## ligand-exchange intermediate for Co(CH<sub>2</sub>CHCH<sub>2</sub>)(CO)<sub>3</sub>(g) + Al(C<sub>2</sub>H<sub>5</sub>)<sub>3</sub>(g) → Co(C<sub>2</sub>H<sub>5</sub>)(CO)<sub>3</sub>(g) + Al(CH<sub>2</sub>CHCH<sub>2</sub>)(C<sub>2</sub>H<sub>5</sub>)<sub>2</sub>(g), singlet, with both the old and the new bonds
ωB97X-D3(BJ) results
Co–C distance (bond broken in the reaction): 2.03 angstrom
Co-C Mayer bond order (bond broken by the reaction): 0.93
Al–C distance (bond broken in the reaction): 2.00 angstrom
Al-C Mayer bond order (bond broken by the reaction): 0.89
Co–C separation for the bond created by the reaction: 2.45 angstrom
Co-C MBO (bond formed on reaction): 0.21

## the reactant complex of the gas-phase ligand exchange Co(CH2CHCH2)(CO)3 + AlI3 → CoI(CO)3 + Al(CH2CHCH2)I2, singlet
ωB97X-D3(BJ) results
Co–C distance (bond broken in the reaction): 2.02 angstrom
Co-C Mayer bond order (bond broken by the reaction): 1.96
Al–I distance (bond broken in the reaction): 2.49 angstrom
Al-I Mayer bond order (bond broken by the reaction): 1.10
Co–I separation for the bond created by the reaction: 4.08 angstrom
Co-I MBO (bond formed on reaction): 0.04

## the transition state of the gas-phase reaction CoCp2 + Si(OH)3(Si(OH)3) → Co(Si(OH)3)Cp + Si(OH)3(cyclo[CHCHCHCHCH]), doublet path, step 1 of 2; second reactant: a molecular model of an oxygen vacancy, which is an Si-Si bond; surface modeled: silica
ωB97X-D3(BJ) results
remark: another of the model's groups binds in the highest saddle, which may lie too low
Co–C distance (bond broken in the reaction): 2.11 angstrom
Co-C Mayer bond order (bond broken by the reaction): 2.24
length of the silicon–silicon bond that breaks during the reaction: 2.43 angstrom
Mayer index for the Si–Si bond that undergoes scission: 0.61
Co–Si separation for the bond created by the reaction: 2.46 angstrom
Co-Si MBO (bond formed on reaction): 0.33